First-principles data

| Crystal | Symmetry | Theory | Result |
|---|---|---|---|
| CsPbSb | Imm2 | r²SCAN | formation enthalpy -0.45 eV/atom |
| Ca2HfN4Ta | R-3m | anisotropic Eliashberg theory in PBEsol | superconducting critical temperature T_c (anisotropic Migdal–Eliashberg) 9.5 K |
| AgSbSe2 | Fd-3m | r²SCAN | maximum electron or hole effective mass over all directions 0.36 m_e |
| AgH3Sr | Pm-3m | GGA-PBEsol | Allen–Dynes logarithmic average frequency 54.5 meV; twice the first moment of the Eliashberg function α²F(ω) 1602 meV² |
| (102) CuGe2La3 surface | Pnma | r²SCAN | surface energy σ 0.93 J/m² |
| BaMg3N4Ti | I41/a | r2SCAN with independent particles and HSE06's gap | absorption coefficient at 589 nm 0.00 per μm |
| Ir6LiMo | P-6m2 | r²SCAN | magnetic moment per atom 0.00 μB/atom |
| CaCs2H6Sn | P4mm | r²SCAN | volume per atom 21.2 Å^3/atom |
| NaCu4As2 | R-3m | r²SCAN | highest zone-centre vibrational wavenumber excluding the longitudinal-optical (LO) shift 230 1/cm; min. optical phonon freq. 61 1/cm; vibrational frequency of sodium moving in phase with its own copies 126 1/cm |
| YPt2Be2C | I4/mmm | r²SCAN | density 9.99 g/cm³; formation energy ΔE_cp relative to the most competing phases 187 meV/atom; cohesive energy 5.75 eV/atom; total DOS at the Fermi energy 0.20 per eV per atom |
| As2PtY2 | P63mc | r²SCAN | magnetic moment per atom 0.00 μB/atom |
| BaCd2Pb2 | I4/mmm | r²SCAN | formation enthalpy -0.42 eV/atom |